Within PBEsol+D3, LiRbH2Br2Cl2 (No. 5) is found to have a mh* (harmonic average over directions) of 1.380 m0, a G_VRH of 5.51 GPa, a VRH-averaged elastic modulus E of 14.75 GPa, a frequency of the highest optical mode at Γ in the computed cell of 1283 cm⁻¹, a mixing enthalpy with respect to I222 RbLiH2Cl4 and I222 RbLiH2Br4 of 1.510 meV atom⁻¹ and a ν (Hill average) of 0.338.
A neutral Al monovacancy (next to 2 P and 2 Sb) in ordered AlP0.2Sb0.8 (No. 44) (70-atom simulation cell, with respect to the elemental phases) was studied in HSE06 hybrid DFT (remark: doubtful: it includes the strain energy of another functional's geometry), where its energy of formation equals 3.46 eV.